1. the second transition state in the aqueous cleavage of the Mo-N bond of MoO2(OH)-NHMoO2OH (a cluster model of the oxidised surface of a nitride of Mo) by HF with H3O⁺, 3 further explicit waters, etchant at 1 mol/L, its parts already together, a path on which the metal first binds the new group; at this point: Mo-N breaks: ωB97M-V/SMD//B3LYP-D4 WBI(Mo–N_leaving) 0.08, charge of the central Mo in Knizia's intrinsic atomic orbital scheme 1.94 e, IAO partial charge of the leaving nitrogen atom -0.89 e